Simulation summary

crystal; symmetry; case; functional; remark; substitution energy E_sub [eV]
MoSi2-type Au2Al; I4/mmm; Hg substituting for Al, 1 in 9; r²SCAN+SOC; doubtful: it includes the strain energy of another functional's geometry; 1.73